DFT results

At the HSE06 level, the (100) surface of Cd2HgTe3 [Pmn21] (4.6 Å film) shows a ⟨d_NN⟩ of 2.756 Å, a film thickness (nucleus to nucleus) of 2.827 Å and a shortest interatomic distance of 2.749 Å.

At the r2SCAN level, the (111) surface of RhIn2 [Fm-3m] (10.9 Å film) shows a ⟨d_NN⟩ of 2.716 Å, a film thickness (nucleus to nucleus) of 8.920 Å and a shortest interatomic distance of 2.712 Å.

At the HSE06 level, a (0 1 0) slab of HfLi2K2Se4 [C2/m] (4.0-Å-thick slab) shows a ⟨d_NN⟩ of 2.634 Å, a film thickness (nucleus to nucleus) of 4.380 Å and a shortest interatomic distance of 2.453 Å.

According to HSE06, a (1 1 0) slab of SnS (tin(II) sulfide) [I4/m] (11.8-Å-thick slab) has a ⟨d_NN⟩ of 2.577 Å, a film thickness (nucleus to nucleus) of 11.25 Å and a shortest interatomic distance of 2.567 Å.

At the HSE06 level, a (10-10) slab of SnPb2S2Te [P-3m1] (14.8-Å-thick slab) shows a ⟨d_NN⟩ of 2.789 Å, a film thickness (nucleus to nucleus) of 13.81 Å and a shortest interatomic distance of 2.595 Å.

According to PBEsol, a (101) film of TaRu5Si4 (about 9 Å thick (on the ordered crystal's own axes), with Mo for the outermost Ru) has a ⟨d_NN⟩ of 2.455 Å, a distance between the outermost atomic planes of 7.915 Å and a d_NN between a substituted site and the rest of the film of 2.581 Å.

At the r2SCAN level, the (001) surface of α-GaBr2 [Pnna] (15.0 Å film) shows a ⟨d_NN⟩ of 2.454 Å, a film thickness (nucleus to nucleus) of 14.17 Å and a shortest interatomic distance of 2.335 Å.

At the r2SCAN level, a (1 0 0) slab of Pt2CoCr [I4/mmm] (3.7-Å-thick slab) (remark: not the ground state) shows a ⟨d_NN⟩ of 2.614 Å, a film thickness (nucleus to nucleus) of 2.460 Å and a shortest interatomic distance of 2.574 Å.

According to r2SCAN, a (11-20) slab of Ga2PAs [R-3m] (9.8-Å-thick slab) has a ⟨d_NN⟩ of 2.351 Å, a film thickness (nucleus to nucleus) of 8.479 Å and a shortest interatomic distance of 2.281 Å.

At the PBEsol level, a (101)-oriented film of Co2Fe6N (about 8 Å thick, orientation given in the ordered crystal's axes, with nickel in place of the outermost cobalt) shows a ⟨d_NN⟩ of 1.994 Å, a distance between the outermost atomic planes of 6.711 Å and a d_NN between a substituted site and the rest of the film of 2.436 Å.

At the r2SCAN level, a (0 0 1) slab of AlW [P4/nmm] (11.6-Å-thick slab) shows a ⟨d_NN⟩ of 2.692 Å, a film thickness (nucleus to nucleus) of 9.996 Å and a shortest interatomic distance of 2.672 Å.

According to r2SCAN, a (0 0 1) slab of Bi4Ti [C2/c] (6.8-Å-thick slab) has a ⟨d_NN⟩ of 2.910 Å, a film thickness (nucleus to nucleus) of 5.890 Å and a shortest interatomic distance of 2.819 Å.